1. TiN(001)–amorphous SiO₂–TiN(001) junction with O added at an areal density of 1.7 nm⁻², added Al atom (bonded to 2 O at 1.79 to 1.82 Å and 1 Ti at 2.99 Å; 2.0 Å into the amorphous SiO2 from the electrode's outer plane) at Al on N's site (2.0 Å into the amorphous SiO2 from the electrode's outer plane) in a stack: LAK ΔSCF on r2SCAN geometries (remark: atoms' shifts narrowly missed their lab check; one small model of the interface; atoms move off their sites; the oxide's binding energies are probably too high) core-level Al 2p binding energy (from the Fermi level, calibrated to one measured line) 73.44 eV
2. amorphous SiO2 between W(110) electrodes with 1.8 more O per nm², added Al atom (bonded to 4 O at 1.72 to 1.83 Å; 3.0 Å into the amorphous SiO2 from the electrode's outer plane) at Al on Si's site (3.0 Å into the amorphous SiO2 from the electrode's outer plane) in a stack: PBEsol ΔSCF on r2SCAN geometries (remark: atoms' shifts narrowly missed their lab check; one small model of the interface; the stack has a lower, rebuilt form; includes a wider rearrangement of the stack; the oxide's binding energies are probably too high) core-level Al 2p binding energy (from the Fermi level, calibrated to one measured line) 74.99 eV